First-principles data

| crystal | symmetry | case | method | remark | result |
|---|---|---|---|---|---|
| ruthenium metal | P6₃/mmc, hexagonal | randomly distributed substitutional Nb on Ru sites, 3.1 per 100 lattice sites | r2SCAN on PBEsol geometries | - | density of states at the Fermi level 0.78 states/(eV atom) |
| Rh | Fm-3m | randomly placed Ir atoms on Rh sites, 5.8 per 100 lattice sites | GGA-PBEsol | - | density of states at the Fermi level 1.2 states/(eV atom) |
| Cu₂Al₃ | P3̄m1, trigonal | isolated 0.61 nm thick (112̄0) slab, 3 atomic layers | PBEsol on rescaled r2SCAN geometries | - | density of states at the Fermi level 0.280 states/(eV atom) |
| Nb | Im-3m | free-standing 1.82 nm thick (111) film, 19 atomic layers | PBEsol on rescaled r2SCAN geometries | functionals differ widely on its moments | density of states at the Fermi level 1.37 states/(eV atom) |
| CuAl2 | I4/mcm | free-standing 1.1 nm thick (100) film, 11 atomic layers, both faces Al-terminated and cut 1.09 Å above the next Al layer, with 3.5 N atoms/nm² adsorbed in an ordered layer on the top face | PBEsol on rescaled r2SCAN geometries | partly reconstructed from the ideal cut | density of states at the Fermi level (per atom of the conductor) 0.525 states/(eV atom) |
| scandium trialuminide | Pm3̄m, cubic | randomly distributed substitutional W on Al sites, 12.0 per 100 lattice sites, or 16% of the Al sites | LDA on PBEsol geometries | - | density of states at the Fermi level 0.48 states/(eV atom) |
| osmium monosilicide | Pm3̄m, cubic | isolated 1.87 nm thick (110) slab, 9 atomic layers | PBEsol on rescaled r2SCAN geometries | - | density of states at the Fermi level 0.364 states/(eV atom) |
| IrAl | Pm3̄m, cubic | random distribution of interstitial nitrogen, 11.8 per 100 lattice sites, begun on the site that a learned potential chose | GGA-PBEsol | the interstitials may not be on their most stable site; many interstitials left their starting site | density of states at the Fermi level 0.23 states/(eV atom) |